First-principles data

Task: estimate the PBEsol on HSE06 geometries result for a defect pair of a Ba substitutional on Hf and a Sn substitutional on Hf in monoclinic hafnium dioxide in #14 (charge -1, spin 1/2, about C1 symmetry, nucleus: Hf with 8 O at 2.05 to 2.85 Å, 2.14 Å from the atom with the most spin) (remark: the isotropic part lacks core polarization).
Answer: A$_{iso}$(¹⁷⁷Hf) -9.01 MHz and axial part (A∥ − A$_{iso}$)/2 of the ¹⁷⁷Hf hyperfine tensor -0.41 MHz